First-principles data

tantalum disilicide (P6_222), germanium incorporated on the tantalum sublattice (GeTa)
functional: optB86b-vdW on r2SCAN geometries
remark: not checked against measurements
solution energy of Ge relative to bulk Ge and bulk Ta: 4.57 eV

dissociative electron attachment to gas-phase TaOF yielding TaO⁻ + F
functional: r2SCAN-D4//ωB97X-D3(BJ)
remark: not checked against measurements
Eth (thermochemical, 0 K): 5.28 eV